Calculated properties

Task: estimate the DFT (PBEsol) result for In4Sn (space group C2/m) (-1.5% biaxial strain in the (001) plane).
Answer: V/N 25 Å^3/atom

Task: estimate the DFT-LDA result for MgAsO3 (space group R-3).
Answer: hole effective mass (harmonic mean over directions) 2.168 m_0

Task: estimate the DFT (PBEsol) result for Zr2WTa3 (space group R-3m).
Answer: density of states N(E) averaged over approximately E_F ± 0.2 eV 1.470 states/eV per atom, polycrystalline shear modulus in the Voigt-Reuss-Hill approximation 47.44 GPa, Hill-averaged Young's modulus 130.6 GPa, elastic tensor component C11 230.2 GPa, elastic tensor component C12 131.7 GPa and elastic tensor component C13 152.4 GPa

Q: What does DFT-LDA give for Cu2SiS3 (space group Cmc21) (+2% uniaxial strain along [100])?
A: The theoretical band gap is 1.2 eV.
In the lab, unstrained Cu2SiS3 (phase not stated) shows a band gap of 2.56 eV.

Q: What does r2SCAN+SOC give for Au2HfIn (space group P4/mmm)?
A: The formation energy from the elements is -0.4 eV atom⁻¹.

Q: What does MACE-MPA-0 (machine-learned potential) give for Al4Mo2Y (space group I4/mmm)?
A: The lowest zone-center optical phonon frequency (negative if imaginary) is 105.1 cm-1.

Q: What does PBEsol+D3(BJ)+SOC give for F2HfTe (space group R3m)?
A: The theoretical band gap is 0.9 eV.

Task: estimate the DFT (PBEsol) result for V (space group Pm-3n).
Answer: density of states N(E) averaged over approximately E_F ± 0.2 eV 1.310 states/eV per atom

Q: What does HSE06 hybrid DFT give for ScAg3As2O8 (space group C2/m) (at 2 GPa)?
A: The longest center-to-vertex distance in the Sc coordination polyhedron is 2.107 angstrom and the relative change in volume ΔV/V_0 is -2.096 %.

Task: estimate the MACE-MPA-0 (machine-learned potential) result for AgCuMnS4Sb (space group I-4).
Answer: V/N 23 Å^3/atom

Q: What does r2SCAN meta-GGA give for S2TeZn3 (space group P3m1)?
A: The theoretical minimum vertical band gap is 0.767 eV.

Task: estimate the DFT (PBEsol) result for ordered PbSn2Te1.5Se1.5 (space group C2/m) (remark: doubtful: it relaxed to a cell whose proportions differ from the given one's by over 8%).
Answer: formation energy from the elements -0.4 eV atom⁻¹